Simulation summary

Task: estimate the r2SCAN+U result for Fe3BaCsF12 (C2/c).
Answer: mean Bader basin volume V_Bader of Cs 39.3 Å^3, mean Bader basin volume V_Bader of Ba 24.4 Å^3, mean Bader basin volume V_Bader of Fe 7.2 Å^3 and mean Bader basin volume V_Bader of F 15.2 Å^3

Q: What does r2SCAN give for Al3Ho2Ge4 (Cmce)?
A: The stiffness coefficient c44 is 61.8 GPa, the stiffness coefficient c55 is 43.4 GPa and the stiffness coefficient c66 is 48.4 GPa.

Q: What does r2SCAN+U give for Cr3Ca5O13 (P1)?
A: The effective mass of electrons at an angle of 14° to the normal of the (100) plane is 22 m_0 and the effective electron mass at 14° to the b* axis is 39 m_0.

Task: estimate the r2SCAN+U result for SnMn4O8 (C2/m).
Answer: calculated E_g (direct) 1.63 eV and calculated SOC-corrected band gap 1.63 eV

Task: estimate the r2SCAN result for Ti2S3 (C2/c).
Answer: average net Bader charge per Ti atom 1.71 e and average net Bader charge per S atom -1.14 e

Q: What does r2SCAN+rVV10 give for C8H9NO4S (P-1)?
A: The abs(C_Q) for S is 9.55 MHz and the highest zero-field quadrupole resonance frequency of the S nuclei is 4.83 MHz.

Task: estimate the r2SCAN+rVV10 result for double perovskite LuNaCs2Cl6.
Answer: bulk/shear modulus ratio 1.69, longitudinal sound velocity v_L 3.44 km/s, transverse wave speed c_T 1.98 km/s, Debye sound velocity v_D 2.20 km/s, Debye temperature (Θ_D) 212 K and amorphous limit of the lattice thermal conductivity 0.43 W/(m K)

Q: What does r2SCAN give for ReKRbF6 (P-31c)?
A: The minimum Re–F interatomic distance is 1.96 Å, the minimum K–F interatomic distance is 2.69 Å and the minimum Rb–F interatomic distance is 2.81 Å.

Q: What does r2SCAN give for Ga4CuPd3 (R3)?
A: The mean Bader basin volume V_Bader of Pd is 17.1 Å^3, the mean Bader basin volume V_Bader of Cu is 13.0 Å^3 and the mean Bader basin volume V_Bader of Ga is 12.9 Å^3.

Task: estimate the r2SCAN result for Y3NiPd2 (P4/mmm).
Answer: resistivity × MFP, worst axis 10.2 ×10⁻¹⁶ Ω m²

Task: estimate the r2SCAN result for CuPdRhHf (Pmmm).
Answer: imaginary dielectric function ε_2 (interband only) at 0.5 eV 5.1, imaginary dielectric function ε_2 (interband only) at 0.75 eV 7.5, imaginary dielectric function ε_2 (interband only) at 1 eV 12, imaginary dielectric function ε_2 (interband only) at 1.25 eV 16, imaginary dielectric function ε_2 (interband only) at 1.5 eV 20 and imaginary dielectric function ε_2 (interband only) at 2 eV 34

Task: estimate the r2SCAN result for Be2Li2O3 (C2/c).
Answer: calculated bandgap 7.46 eV